Computed values

crystal & space group & case & theory & average volume per atom [Å3/atom] \\
\hline
SrAl$_2$Si$_2$ (strontium aluminum silicide) & P-3m1 & - & TPSS & 22.6 \\
MgZnAsCl & P3m1 & pressure: 3 GPa & LAK & 22.8 \\